{"compound": "Al2 C1 Pd1 Ti3", "space_group": "Fd-3m", "method": "r2SCAN meta-GGA", "plasma frequency [eV]": 1.56, "root-mean-square Fermi velocity [×10⁵ m/s]": 1.14, "resistivity–mean free path product (ρλ) [×10⁻¹⁶ Ω m²]": 26.0}
{"compound": "Au1 Bi1 Pd1 Pt1", "space_group": "F-43m", "method": "r2SCAN meta-GGA", "plasma frequency [eV]": 5.69, "root-mean-square Fermi velocity [×10⁵ m/s]": 6.56, "resistivity–mean free path product (ρλ) [×10⁻¹⁶ Ω m²]": 11.1}
{"compound": "B1 Cu1 La1 N1", "space_group": "P4/nmm", "method": "r2SCAN meta-GGA", "plasma frequency [eV]": 5.04, "root-mean-square Fermi velocity [×10⁵ m/s]": 5.59, "resistivity–mean free path product (ρλ) [×10⁻¹⁶ Ω m²]": 11.3, "minimum plasma frequency [eV]": 3.98, "largest principal value of ω_p [eV]": 5.49, "ρλ along the most favorable axis [×10⁻¹⁶ Ω m²]": 9.64}
{"compound": "Cu1 Ir3 Y2", "space_group": "R-3m", "method": "r2SCAN meta-GGA", "plasma frequency [eV]": 3.97, "root-mean-square Fermi velocity [×10⁵ m/s]": 3.86, "resistivity–mean free path product (ρλ) [×10⁻¹⁶ Ω m²]": 12.6, "minimum plasma frequency [eV]": 3.96, "largest principal value of ω_p [eV]": 4.00, "ρλ along the most favorable axis [×10⁻¹⁶ Ω m²]": 12.5}
{"compound": "Fe2NiRuP2", "space_group": "Pmc21", "method": "r2SCAN meta-GGA", "plasma frequency [eV]": 2.50, "root-mean-square Fermi velocity [×10⁵ m/s]": 2.60, "resistivity–mean free path product (ρλ) [×10⁻¹⁶ Ω m²]": 22.3, "minimum plasma frequency [eV]": 2.15, "largest principal value of ω_p [eV]": 2.84, "ρλ along the most favorable axis [×10⁻¹⁶ Ω m²]": 16.5}
{"compound": "MnAsS", "space_group": "Pmn21", "method": "r2SCAN meta-GGA", "plasma frequency [eV]": 2.50, "root-mean-square Fermi velocity [×10⁵ m/s]": 3.78, "resistivity–mean free path product (ρλ) [×10⁻¹⁶ Ω m²]": 32.6, "minimum plasma frequency [eV]": 1.97, "largest principal value of ω_p [eV]": 2.85, "ρλ along the most favorable axis [×10⁻¹⁶ Ω m²]": 25.4}
{"compound": "In3 Mg1 Sc2", "space_group": "Cmmm", "method": "r2SCAN meta-GGA", "plasma frequency [eV]": 3.80, "root-mean-square Fermi velocity [×10⁵ m/s]": 4.43, "resistivity–mean free path product (ρλ) [×10⁻¹⁶ Ω m²]": 17.5, "minimum plasma frequency [eV]": 2.72, "largest principal value of ω_p [eV]": 4.70, "ρλ along the most favorable axis [×10⁻¹⁶ Ω m²]": 11.8}
{"compound": "Si1 Y3 Zn3", "space_group": "Imm2", "method": "r2SCAN meta-GGA", "plasma frequency [eV]": 3.48, "root-mean-square Fermi velocity [×10⁵ m/s]": 3.80, "resistivity–mean free path product (ρλ) [×10⁻¹⁶ Ω m²]": 16.3, "minimum plasma frequency [eV]": 2.10, "largest principal value of ω_p [eV]": 4.06, "ρλ along the most favorable axis [×10⁻¹⁶ Ω m²]": 11.6}